Relaxed structures from a DFT study of Y on Al's site at the threading screw (c-type) dislocation in AlN (P63mc)

They can include metastable forms and reference structures, such as a clean host or a free molecule. Learned potentials proposed many of the starting structures, and made any amorphous part.

The defect in the dipole's cell (Al335N336Y), relaxed in r2SCAN:
672
Lattice="17.0646 -18.8737 2.4891 20.2065 18.8737 -2.4891 0 0 9.9566" pbc="T T T"
N 26.641 11.683 -1.418
N 17.38 11.67 -1.331
N 15.846 14.321 -1.319
N 20.459 11.691 -1.206
N 23.551 11.693 -1.236
N 18.91 14.402 -1.102
N 22.005 14.401 -1.051
Al 14.234 9.886 -1.023
Al 26.668 9.881 -0.873
Al 15.804 7.222 -0.823
Al 17.355 9.881 -0.765
Al 15.799 12.535 -0.825
N 20.448 17.104 -0.798
Al 25.116 7.191 -0.744
Al 20.454 9.887 -0.653
Al 23.56 9.888 -0.69
Al 25.117 12.577 -0.675
Al 17.351 4.506 -0.555
Al 18.903 7.19 -0.646
Al 22.009 7.191 -0.619
Al 18.9 12.582 -0.624
Al 22.007 12.583 -0.574
Al 20.457 4.499 -0.464
Al 23.574 4.495 -0.517
Al 17.338 15.268 -0.519
Al 20.451 15.274 -0.391
Al 18.908 1.814 -0.229
Al 22.022 1.811 -0.218
N 4.919 4.489 -0.111
N 31.181 1.854 -0.011
Al 23.534 -0.875 0.119
Al 1.797 0.879 0.087
Al 4.897 0.877 0.089
Al 35.95 0.875 0.133
N 7.983 4.611 0.095
Al 14.116 -0.912 0.199
Al 7.943 0.919 0.248
N 9.336 2.071 0.173
N 32.825 4.513 0.211
Al 26.575 -0.923 0.305
Al 32.753 0.915 0.256
N 9.604 7.207 0.4
Al 15.763 -3.565 0.492
Al 25.086 -3.591 0.531
Al 6.46 3.583 0.48
N 11.165 9.894 0.542
N 11.065 -4.498 0.6
N 11.161 4.504 0.587
N 29.79 -4.504 0.671
Al 29.697 -1.5 0.737
Al 11.067 1.499 0.673
N 29.707 4.502 0.683
Al 12.664 -3.523 0.824
Al 7.986 6.346 0.806
N 12.713 7.205 0.759
Al 26.606 -6.344 0.895
Al 31.305 3.523 0.899
Al 9.451 3.769 0.882
N 28.185 7.194 0.881
N 14.263 9.9 0.878
Al 28.078 -3.769 0.954
N 12.874 1.966 1.039
N 26.629 9.879 1.026
N 7.976 -4.486 1.055
N 31.505 -1.963 1.103
N 26.621 4.488 1.127
N 14.283 4.556 1.097
N 15.82 7.212 1.077
N 17.364 9.9 1.133
N 15.808 12.601 1.07
Al 11.128 -6.282 1.178
N 9.561 -1.739 1.221
Al 11.122 6.304 1.166
N 25.082 7.189 1.152
N 20.451 9.895 1.247
N 23.54 9.896 1.21
N 25.088 12.596 1.227
Al 9.567 -8.988 1.319
Al 29.743 -6.299 1.27
N 4.899 -4.477 1.345
N 28.198 1.738 1.287
N 17.348 4.476 1.345
Al 29.776 6.281 1.282
N 18.903 7.184 1.254
N 21.995 7.186 1.282
Al 12.678 8.998 1.318
N 18.906 12.607 1.274
N 21.997 12.602 1.325
N 20.445 4.476 1.437
N 23.544 4.479 1.386
N 17.349 15.311 1.372
Al 9.563 -3.618 1.511
N 6.427 -1.779 1.527
Al 28.216 8.983 1.467
Al 14.224 11.689 1.474
N 20.447 15.302 1.506
Al 8.014 -6.3 1.551
Al 31.333 -3.68 1.632
N 34.401 -1.749 1.629
N 15.77 1.754 1.581
N 25.07 1.781 1.573
Al 28.207 3.618 1.583
Al 12.705 3.685 1.558
Al 14.239 6.346 1.575
Al 26.66 6.299 1.64
Al 15.79 9.007 1.621
N 3.347 -1.773 1.667
N 18.883 1.774 1.672
N 21.99 1.776 1.683
Al 25.103 8.984 1.719
Al 17.34 11.689 1.747
Al 26.649 11.652 1.666
Al 15.763 14.389 1.734
Al 17.337 6.298 1.814
Al 18.895 8.989 1.8
Al 22 8.99 1.835
Al 23.552 11.683 1.842
Al 6.466 -3.612 1.915
Al 15.774 3.611 1.916
Al 20.446 6.294 1.914
Al 23.554 6.296 1.864
Al 20.445 11.686 1.87
N 17.303 -0.92 1.992
N 20.431 -0.914 1.985
N 23.54 -0.92 2.023
N 1.793 0.918 1.988
N 4.9 0.923 1.995
N 35.939 0.925 2.028
Al 25.109 3.613 1.968
Al 18.881 14.383 1.974
Al 21.998 14.377 2.026
Al 3.356 -3.603 2.075
N 14.089 -0.964 2.118
N 7.953 0.93 2.113
Al 18.886 3.605 2.077
Al 21.998 3.605 2.093
Al 32.767 -0.951 2.247
Al 7.882 -0.894 2.223
N 26.581 -0.934 2.169
Al 10.666 -0.717 2.203
Al 14.134 0.955 2.188
N 32.727 0.967 2.176
N 18.864 -14.389 2.332
N 18.874 -3.598 2.263
N 22.002 -3.593 2.277
Al 4.891 -0.917 2.336
Al 29.307 0.717 2.267
Al 17.318 0.919 2.338
Al 26.523 0.893 2.277
Al 20.433 17.067 2.273
N 15.733 -14.391 2.419
N 20.464 -6.262 2.428
N 15.741 -3.597 2.386
N 25.107 -3.614 2.436
Al 1.795 -0.914 2.374
Al 35.951 -0.914 2.373
Al 20.434 0.919 2.372
Al 23.532 0.919 2.365
N 10.979 0.997 2.434
N 6.487 3.598 2.385
N 17.304 -11.728 2.504
N 20.432 -11.719 2.475
N 22.019 -8.961 2.538
N 17.286 -6.265 2.478
N 23.556 -6.293 2.541
N 29.608 -1 2.498
N 23.526 -11.649 2.606
N 15.728 -8.982 2.613
N 18.874 -8.984 2.612
N 14.194 -11.675 2.693
N 25.116 -8.992 2.731
N 14.199 -6.33 2.694
N 12.632 -3.674 2.729
Al 18.872 -1.766 2.667
Al 21.988 -1.765 2.686
Al 15.736 -1.75 2.728
Al 3.349 1.772 2.674
N 9.561 3.691 2.741
N 8.044 6.316 2.706
N 26.654 -6.321 2.794
N 28.183 -3.694 2.812
Al 25.069 -1.778 2.818
Al 6.44 1.768 2.775
Al 34.374 1.751 2.779
N 31.273 3.675 2.803
Al 17.31 -15.304 2.873
Al 20.421 -15.305 2.854
N 12.625 -8.986 2.881
Al 20.444 -4.448 2.917
N 9.632 8.984 2.884
Al 14.198 -15.307 3.039
Al 18.874 -12.61 3.036
N 11.068 -11.675 2.993
Al 18.882 -7.098 3.023
Al 23.538 -4.474 3.004
Al 17.316 -4.448 2.969
Al 9.496 1.847 3.045
Al 4.922 4.448 2.971
Al 15.756 -12.619 3.138
Al 21.983 -12.609 3.084
Al 17.263 -9.938 3.098
Al 20.494 -9.925 3.061
Al 21.986 -7.168 3.101
N 11.077 -6.297 3.079
Al 28.126 -1.849 3.108
N 11.169 6.277 3.067
Al 23.535 -9.871 3.227
N 9.524 -8.985 3.216
Al 15.784 -7.196 3.194
N 29.783 -6.277 3.171
Al 14.238 -4.528 3.175
Al 7.984 4.514 3.227
Al 32.879 4.526 3.249
N 29.725 6.3 3.183
N 12.722 8.974 3.218
Al 14.209 -9.888 3.327
Al 25.079 -7.196 3.281
Al 26.606 -4.517 3.296
Al 12.723 -1.952 3.317
Al 12.661 -12.586 3.377
N 9.418 -3.723 3.38
Al 31.363 1.952 3.384
N 28.181 8.992 3.367
N 14.268 11.677 3.371
Al 26.645 -9.877 3.474
Al 12.671 -7.198 3.475
N 7.951 -6.328 3.452
N 31.298 -3.523 3.53
N 12.675 3.527 3.456
N 28.067 3.725 3.453
N 14.256 6.275 3.47
N 26.604 6.333 3.541
Al 9.577 7.192 3.472
N 15.814 8.979 3.519
Al 11.111 -9.894 3.622
Al 28.191 -7.186 3.585
N 25.077 8.997 3.619
Al 11.14 9.892 3.625
N 17.369 11.682 3.642
N 26.632 11.672 3.566
N 15.834 14.386 3.617
Al 11.097 -4.509 3.665
Al 11.079 4.498 3.685
Al 29.741 4.51 3.75
N 17.352 6.272 3.712
N 18.908 8.977 3.699
N 21.997 8.985 3.736
N 23.547 11.7 3.743
Al 9.562 -7.206 3.836
Al 29.703 -4.493 3.768
N 6.424 -3.578 3.825
N 10.957 -1.373 3.8
N 15.79 3.568 3.806
N 20.447 6.276 3.813
N 23.534 6.281 3.766
Al 12.67 7.192 3.849
N 20.456 11.692 3.771
N 29.601 1.368 3.866
N 25.073 3.581 3.877
N 18.91 14.397 3.876
N 22.008 14.403 3.928
N 3.336 -3.574 3.974
N 18.89 3.578 3.975
N 21.985 3.578 3.992
Al 28.211 7.205 3.951
Al 14.234 9.886 3.958
N 7.899 -0.873 4.07
N 14.127 0.875 4.103
N 26.545 0.872 4.125
Al 26.656 9.879 4.11
Al 15.792 12.575 4.13
Al 7.963 -4.594 4.172
Al 9.283 -2.057 4.207
N 4.875 -0.881 4.235
N 32.756 -0.868 4.162
N 17.313 0.889 4.23
Al 14.202 4.491 4.151
Al 26.609 4.595 4.244
Al 15.781 7.193 4.154
Al 25.089 7.22 4.237
Al 17.343 9.883 4.208
N 20.465 17.103 4.174
Al 31.091 -1.765 4.328
N 1.786 -0.883 4.273
N 35.94 -0.879 4.265
N 20.432 0.892 4.27
N 23.524 0.888 4.264
Al 12.463 1.772 4.262
Al 27.927 2.055 4.27
Al 18.888 7.189 4.33
Al 20.447 9.888 4.324
Al 23.55 9.898 4.289
Al 25.114 12.582 4.304
Al 4.897 -4.504 4.424
Al 17.318 4.497 4.42
Al 21.995 7.196 4.36
Al 18.897 12.579 4.353
Al 22.004 12.586 4.404
Al 20.437 4.5 4.514
Al 23.541 4.506 4.465
Al 17.346 15.264 4.458
N 15.797 -1.793 4.622
N 18.899 -1.784 4.564
N 22.027 -1.782 4.586
Al 34.342 -1.802 4.65
N 3.376 1.802 4.574
Al 15.711 1.809 4.601
Al 20.456 15.273 4.583
Al 6.427 -1.811 4.665
N 25.159 -1.803 4.721
N 6.518 1.799 4.676
Al 18.867 1.814 4.742
Al 25.071 1.815 4.71
N 34.439 1.816 4.675
N 17.306 -15.272 4.773
N 20.426 -15.273 4.755
N 20.478 -4.423 4.814
Al 3.34 -1.81 4.752
Al 21.983 1.815 4.766
N 14.173 -15.279 4.934
N 18.876 -12.58 4.942
N 20.677 -10.018 4.921
N 18.887 -6.896 4.874
N 23.58 -4.49 4.909
N 17.305 -4.43 4.865
N 9.701 1.851 4.903
N 4.941 4.483 4.874
N 15.715 -12.634 5.036
N 22.029 -12.628 4.982
N 17.088 -10.033 4.961
N 21.996 -7.184 5.01
N 28.341 -1.854 4.966
N 23.616 -9.882 5.126
N 15.799 -7.227 5.102
N 14.263 -4.605 5.073
Al 17.349 -0.868 5.064
Al 20.455 -0.87 5.061
Al 23.577 -0.865 5.109
Al 1.815 0.879 5.066
Al 4.933 0.876 5.079
Al 35.988 0.88 5.1
N 8.061 4.508 5.117
N 32.904 4.613 5.146
Al 17.304 -17.101 5.176
N 14.14 -9.883 5.227
N 25.123 -7.197 5.179
N 26.696 -4.513 5.188
N 12.911 -2.065 5.151
Al 14.297 -0.904 5.224
Al 26.767 -0.918 5.234
Al 8.13 0.916 5.18
N 31.55 2.073 5.218
N 12.629 -12.547 5.267
Al 18.894 -3.549 5.334
Al 32.943 0.922 5.286
Al 18.871 -14.407 5.408
N 12.642 -7.2 5.378
Al 22.023 -3.54 5.362
N 9.617 7.192 5.37
Al 15.75 -14.434 5.505
N 11.064 -9.888 5.523
Y 18.884 -8.964 5.519
N 28.244 -7.199 5.484
Al 20.463 -6.186 5.511
Al 15.771 -3.553 5.458
Al 25.115 -3.573 5.527
Al 6.483 3.57 5.477
N 11.167 9.883 5.524
Al 17.274 -11.758 5.589
Al 20.482 -11.746 5.558
Al 22.057 -8.996 5.632
Al 23.55 -6.271 5.619
Al 17.321 -6.194 5.559
N 11.084 -4.497 5.565
N 11.182 4.499 5.579
N 29.728 4.505 5.65
Al 23.535 -11.682 5.688
Al 15.718 -9.025 5.713
N 9.533 -7.196 5.738
N 29.813 -4.502 5.662
Al 11.179 -1.494 5.651
Al 29.821 1.498 5.717
N 12.71 7.19 5.746
Al 14.212 -11.687 5.76
Al 25.121 -8.983 5.818
Al 14.263 -6.341 5.781
Al 9.584 3.524 5.803
Al 8.026 6.288 5.777
Al 26.651 -6.288 5.866
Al 12.793 -3.764 5.858
Al 28.214 -3.524 5.877
Al 31.439 3.769 5.934
N 28.183 7.21 5.853
N 14.267 9.88 5.856
Al 12.641 -8.99 5.966
N 9.371 -1.958 6.019
N 14.272 4.487 6.034
N 15.814 7.188 6.05
N 26.639 9.902 6.009
N 15.848 12.541 6.03
Al 11.112 -11.681 6.08
Al 11.123 -6.296 6.144
N 7.963 -4.549 6.076
N 28.013 1.963 6.082
N 26.609 4.556 6.148
N 25.078 7.213 6.137
N 17.372 9.874 6.107
N 12.687 1.74 6.201
Al 11.12 6.282 6.157
Al 29.773 6.302 6.249
N 18.907 7.177 6.231
N 20.456 9.892 6.225
N 23.543 9.906 6.19
N 25.101 12.608 6.202
Al 9.559 -8.989 6.296
Al 29.743 -6.281 6.261
N 4.898 -4.47 6.324
N 31.321 -1.737 6.268
N 17.349 4.478 6.323
N 21.997 7.185 6.261
Al 12.681 8.985 6.296
N 18.918 12.594 6.255
N 22.006 12.603 6.304
N 20.451 4.474 6.416
N 23.546 4.475 6.364
Al 28.223 8.998 6.446
Al 14.241 11.668 6.44
N 17.381 15.295 6.367
Al 9.54 -3.677 6.538
N 15.82 1.779 6.505
Al 12.685 3.62 6.49
Al 14.234 6.3 6.529
N 20.469 15.301 6.483
Al 8.007 -6.338 6.554
Al 31.313 -3.618 6.563
N 34.451 -1.776 6.554
N 6.476 -1.747 6.561
N 18.901 1.774 6.644
N 25.119 1.751 6.607
Al 28.186 3.68 6.61
Al 26.656 6.344 6.642
Al 15.792 8.987 6.594
Al 26.674 11.687 6.644
N 3.364 -1.768 6.652
N 22.008 1.771 6.668
Al 25.107 9.005 6.702
Al 17.363 11.653 6.725
Al 15.846 14.28 6.733
Al 17.34 6.296 6.792
Al 23.558 6.296 6.842
Al 18.903 8.978 6.778
Al 22.006 8.99 6.814
Al 20.458 11.681 6.85
Al 23.564 11.691 6.821
Al 6.472 -3.605 6.895
Al 15.782 3.613 6.893
Al 25.117 3.608 6.948
Al 20.451 6.291 6.893
N 17.348 -0.923 6.971
N 20.459 -0.918 6.964
N 23.583 -0.925 7.005
N 1.819 0.922 6.967
N 4.943 0.928 6.974
N 35.984 0.928 7.005
Al 18.913 14.371 6.954
Al 22.017 14.378 7.005
N 17.325 -17.068 7.076
Al 3.36 -3.599 7.057
N 14.298 -0.932 7.092
N 8.154 0.973 7.1
Al 18.893 3.604 7.052
Al 22.005 3.602 7.075
N 18.891 -3.602 7.239
N 26.789 -0.974 7.154
Al 8.109 -0.947 7.169
Al 30.212 -0.716 7.248
Al 11.579 0.719 7.182
Al 14.367 0.894 7.204
Al 26.75 0.948 7.224
N 32.938 0.935 7.15
N 18.879 -14.383 7.308
N 22.013 -3.603 7.263
Al 4.928 -0.912 7.318
Al 32.997 -0.892 7.257
Al 35.989 -0.913 7.346
Al 17.358 0.918 7.313
Al 20.473 17.064 7.257
N 15.761 -14.38 7.405
N 20.435 -6.292 7.423
N 15.769 -3.608 7.365
N 25.129 -3.615 7.422
N 11.27 -0.996 7.413
Al 1.814 -0.912 7.353
Al 20.454 0.916 7.351
Al 23.57 0.915 7.35
N 6.499 3.61 7.371
N 17.317 -11.687 7.497
N 20.443 -11.686 7.468
N 21.996 -8.994 7.539
N 17.334 -6.292 7.472
N 23.56 -6.297 7.518
N 29.91 1 7.479
N 23.555 -11.684 7.585
N 15.769 -8.997 7.618
Al 18.9 -1.772 7.649
Al 3.375 1.776 7.649
N 14.215 -11.647 7.661
N 18.879 -8.992 7.728
N 25.119 -9.001 7.713
N 14.22 -6.32 7.68
N 12.691 -3.692 7.718
Al 22.012 -1.772 7.666
Al 6.507 1.761 7.71
N 9.613 3.678 7.709
N 8.043 6.332 7.669
Al 20.434 -15.304 7.834
N 26.668 -6.336 7.756
N 28.241 -3.68 7.781
Al 15.811 -1.772 7.753
Al 25.141 -1.764 7.755
Al 34.451 1.779 7.8
N 31.336 3.696 7.792
Al 17.329 -15.301 7.854
N 12.632 -8.976 7.864
Al 17.34 -4.466 7.943
Al 20.446 -4.464 7.895
Al 4.922 4.467 7.947
Al 14.223 -15.287 8.004
Al 18.882 -12.601 8.006
N 11.082 -11.662 7.983
N 11.084 -6.273 8.045
Al 23.551 -4.475 7.987
Al 12.754 -1.847 8.022
Al 15.771 -12.598 8.107
Al 21.991 -12.607 8.06
Al 18.888 -7.16 8.123
Al 21.988 -7.179 8.07
Al 31.393 1.85 8.088
N 11.167 6.299 8.058
N 29.735 6.281 8.149
Al 17.317 -9.908 8.191
Al 20.452 -9.903 8.157
Al 23.542 -9.895 8.196
N 9.53 -8.966 8.196
Al 15.798 -7.195 8.172
N 29.788 -6.303 8.162
Al 14.268 -4.517 8.203
Al 26.635 -4.534 8.226
Al 8.007 4.533 8.156
N 12.718 8.984 8.195
Al 14.223 -9.874 8.302
Al 25.084 -7.201 8.251
Al 9.523 1.956 8.297
Al 32.912 4.519 8.277
N 28.191 8.981 8.345
N 14.271 11.672 8.341
Al 12.702 -12.53 8.364
Al 12.678 -7.185 8.45
N 7.993 -6.269 8.448
N 31.451 -3.727 8.432
N 9.573 -3.522 8.435
Al 28.155 -1.956 8.361
N 12.827 3.726 8.359
N 14.295 6.33 8.43
Al 26.646 -9.892 8.451
N 28.22 3.525 8.507
N 26.647 6.277 8.536
Al 9.572 7.196 8.454
N 15.825 8.994 8.495
Al 11.114 -9.878 8.604
Al 28.193 -7.196 8.568
Al 11.148 4.512 8.644
N 25.093 8.982 8.599
Al 11.129 9.885 8.601
Al 11.17 -4.493 8.663
Al 29.776 -4.512 8.728
Al 29.815 4.496 8.746
N 17.366 6.28 8.694
N 23.55 6.272 8.741
N 18.917 8.975 8.679
N 22.004 8.982 8.714
Al 9.58 -7.185 8.827
N 6.457 -3.562 8.786
N 29.917 -1.372 8.843
N 11.288 1.375 8.779
N 15.823 3.58 8.803
N 25.106 3.566 8.838
N 20.459 6.274 8.792
Al 12.684 7.206 8.815
Al 28.23 7.19 8.941
N 3.358 -3.573 8.955
N 18.912 3.577 8.951
N 22.008 3.575 8.973
Al 8.046 -4.486 9.13
N 8.118 -0.867 9.084
N 32.974 -0.873 9.105
N 14.347 0.875 9.05
N 26.762 0.867 9.139
Al 31.593 -2.057 9.248
Al 9.783 -1.766 9.24
N 4.934 -0.88 9.211
N 35.998 -0.88 9.245
N 17.372 0.885 9.212
N 20.462 0.887 9.249
N 23.58 0.882 9.242
Al 12.962 2.06 9.184
Al 26.692 4.489 9.201
Al 14.284 4.596 9.15
N 1.818 -0.884 9.251
Al 28.427 1.766 9.304
Al 4.929 -4.492 9.4
N 18.872 -1.798 9.55
N 3.349 1.802 9.548
Al 6.535 -1.804 9.58
N 21.99 -1.799 9.563
N 6.442 1.814 9.605
Al 15.819 1.815 9.643
Al 25.178 1.805 9.627
N 20.437 -15.268 9.733
Al 3.381 -1.808 9.722
N 15.729 -1.795 9.653
N 25.079 -1.821 9.65
Al 34.45 -1.811 9.69
N 34.362 1.8 9.701
N 17.321 -15.266 9.754
N 17.306 -4.479 9.843
N 20.436 -4.48 9.792
N 14.204 -15.26 9.907
N 18.877 -12.583 9.906
N 23.55 -4.503 9.886
N 12.548 -1.851 9.879
N 15.753 -12.579 10.006
N 21.999 -12.588 9.957
N 18.875 -7.161 10.018
N 21.994 -7.184 9.968
Al 20.433 -0.875 10.041
N 17.303 -9.896 10.088
N 20.452 -9.895 10.054
N 23.552 -9.887 10.091
N 15.757 -7.19 10.067
N 26.613 -4.615 10.122
N 14.186 -4.509 10.093
Al 17.315 -0.871 10.055
Al 17.33 -17.096 10.159
N 14.191 -9.875 10.198
N 25.092 -7.228 10.151
N 27.968 -2.075 10.194
N 12.658 -12.549 10.263
N 12.632 -7.192 10.348
Al 18.878 -3.566 10.32
Al 21.99 -3.566 10.336
Al 18.88 -14.402 10.387
N 26.675 -9.89 10.351
Al 15.773 -14.399 10.474
Al 20.434 -11.715 10.546
N 11.08 -9.886 10.499
N 28.227 -7.207 10.47
Al 20.45 -6.253 10.502
Al 17.324 -11.717 10.575
Al 18.88 -8.98 10.599
Al 22.002 -8.968 10.61
Al 17.309 -6.253 10.552
Al 23.534 -6.281 10.594
Al 23.523 -11.678 10.661
Al 15.758 -8.975 10.689
N 9.538 -7.191 10.724
Al 14.234 -11.673 10.751
Al 25.082 -9.002 10.789
Al 14.223 -6.288 10.756
Al 12.664 -8.983 10.939
Al 11.12 -11.682 11.052
N 17.296 -17.072 12.059
